Simulation summary

crystal  symmetry  theory  formation energy from the elements [eV/atom]
Bi1 Hg2 K12 Te5  #166  r2SCAN+rVV10  -0.98
Co1 Ge1 Mg1 Mn1 O6  #146  HSE06  -1.92
ordered Sc0.25Ga0.75N  #31  r²SCAN  -0.91
As1 Bi1 Te3  #11  r2SCAN+rVV10  -0.08
Hf1 Mg2 Te4  #91  r2SCAN+rVV10  -0.94
Cu2CdSiSe2S2  C2  r²SCAN  -0.56
As1 O3 Sb1  #9  r2SCAN+rVV10  -1.37
Mg26TiO27  Fm-3m  r²SCAN  -2.94
Ca3La2Ni7  P-3m1  r2SCAN+rVV10  -0.16
ordered AgCuMg0.5Cd0.5SiTe4  #1  r2SCAN+rVV10  -0.26
As1 Co1 Ge1 Ni2  #62  r²SCAN  -0.16
Ag31 Au1 O32 S8 Te8  #146  r2SCANh  -0.77